| Crystal | Symmetry | System | Method | Remark | Result |
|---|---|---|---|---|---|
| La$_4$O | R-3m | O-site N, 1 in every 7 substituted | DFT-PBEsol | - | N(E) within ~0.4 eV of E$_F$ 1.079 states/eV per atom |
| WCr2 | Fd-3m | neutral W vacancy, 24-atom cell | optPBE-vdW | - | N(E) within ~0.4 eV of E$_F$ 1.106 states/eV per atom |
| NiGaSn | F-43m | - | DFT-r2SCAN | - | N(E) within ~0.4 eV of E$_F$ 0.330 states/eV per atom |
| ThCd$_2$ | P6/mmm | Cd-site In, doped with 8.33% indium | DFT-HSE06 | - | N(E) within ~0.4 eV of E$_F$ 0.624 states/eV per atom |
| Ti2NbWCu2 | P4mm, tetragonal | - | DFT-PBEsol | - | N(E) within ~0.4 eV of E$_F$ 0.748 states/eV per atom; TiWCu–TiNbCu mixing energy (P4/nmm endmembers as reference) 4.014 meV/atom |
| ordered Sn$_{0.25}$Ge$_{0.75}$ | R-3m | Ge-site Al (site 3 of 3), doped with 4.17% aluminum | DFT-r2SCAN | - | N(E) within ~0.4 eV of E$_F$ 0.119 states/eV per atom |
| ordered Ga$_{0.75}$Al$_{0.25}$P$_{0.5}$Sb$_{0.5}$ | R3m | - | DFT-PBEsol | - | N(E) within ~0.4 eV of E$_F$ 0.063 states/eV per atom |
| ThOsSi$_3$ | I4mm | Si-site Ge (5-fold site), doped with 16.7% germanium | mBEEF | - | N(E) within ~0.4 eV of E$_F$ 0.355 states/eV per atom |
| CoPt$_4$ | I4/mmm | neutral Co vacancy, cell size N$_{atoms}$ = 25 | DFT-PBEsol | - | N(E) within ~0.4 eV of E$_F$ 1.290 states/eV per atom; DOS spin polarization near E$_F$ -11.56 %; total spin moment per cell 12.08 Bohr magnetons; maximum local spin moment 1.974 Bohr magnetons |
| BaNb7O9 | P4/mmm | Ag substituting for Nb (site 3 of 3), 7.14% Ag | DFT-HSE06 | - | N(E) within ~0.4 eV of E$_F$ 0.192 states/eV per atom |
| Hf$_2$Ta$_5$C$_7$ | R-3m | Ta-site W (site 1 of 3), doped with 20% tungsten | DFT-HSE06 | - | N(E) within ~0.4 eV of E$_F$ 0.231 states/eV per atom |
| La$_3$RhAl$_3$Ge$_2$ | P31m | neutral Ge-on-Al antisite defect, cell size N$_{atoms}$ = 27 | DFT-PBEsol | - | N(E) within ~0.4 eV of E$_F$ 0.462 states/eV per atom |
| ordered Hf$_{0.2}$Zr$_{0.2}$Ti$_{0.6}$N | R3m | neutral Hf vacancy, cell size N$_{atoms}$ = 40 | r2SCAN+D3(BJ)-ATM+SOC | - | N(E) within ~0.4 eV of E$_F$ 0.353 states/eV per atom |
| Mg$_{14}$AlSn | Amm2 | neutral Al-on-Mg antisite defect (site 2 of 7), cell size N$_{atoms}$ = 32 | DFT-PBEsol | doubtful | N(E) within ~0.4 eV of E$_F$ 0.406 states/eV per atom |
| TiTa$_2$VC$_3$ | R3m | C-site N (next to 3 Ta and 3 V), 1 in every 12 substituted | DFT-r2SCAN | doubtful: the average over energy may be far from the value at the Fermi level itself, and can even change the other way | N(E) within ~0.4 eV of E$_F$ 0.504 states/eV per atom |
| Nb$_6$PtAg | Pm-3 | Ag-site Au, 1 in every 4 substituted | DFT-PBEsol | - | N(E) within ~0.4 eV of E$_F$ 1.062 states/eV per atom |
| Pd$_3$Au$_2$Cu$_3$ | Pmmm | Pd-site Ni (site 2 of 3), 1 in every 12 substituted | r2SCAN+rVV10 | - | N(E) within ~0.4 eV of E$_F$ 0.534 states/eV per atom |
| MgTi$_4$O$_8$ | I-4m2 | - | DFT-r2SCAN | doubtful: the average over energy may be far from the value at the Fermi level itself, and can even change the other way | N(E) within ~0.4 eV of E$_F$ 0.357 states/eV per atom |
| D019 WCo$_3$ | - | W-site Re, 1 in every 6 substituted | HSE12 | doubtful: the cells may be in different spin or electronic states, so their differences needn't come from the stated change | N(E) within ~0.4 eV of E$_F$ 0.415 states/eV per atom; DOS spin polarization near E$_F$ 13.72 %; total spin moment per cell 30.36 Bohr magnetons; maximum local spin moment 1.889 Bohr magnetons |
| Sc$_4$CuTe | P2$_1$/m | Te-site Se, 1 in every 4 substituted | DFT-r2SCAN | - | N(E) within ~0.4 eV of E$_F$ 0.948 states/eV per atom |
| Ni$_3$Fe$_5$ | Cmmm | - | DFT-r2SCAN | doubtful: it relaxed to a cell whose proportions differ from the given one's by over 8% | N(E) within ~0.4 eV of E$_F$ 0.675 states/eV per atom; DOS spin polarization near E$_F$ -61.05 %; largest normal-mode wavenumber at the simulation cell's Brillouin-zone center 311.6 cm^-1; maximum local spin moment 2.977 Bohr magnetons |
| SrMg2Rh | Cmcm | In substituting for Mg, 1 in 16 | DFT-r2SCAN | - | N(E) within ~0.4 eV of E$_F$ 0.497 states/eV per atom |
| TiIr$_5$ | Cmmm | - | DFT-PBEsol | - | N(E) within ~0.4 eV of E$_F$ 0.806 states/eV per atom |
| ZnNi2Se4 | I41/amd | neutral Zn-on-Ni antisite, 28-atom cell | DFT-HSE06 | - | N(E) within ~0.4 eV of E$_F$ 0.449 states/eV per atom |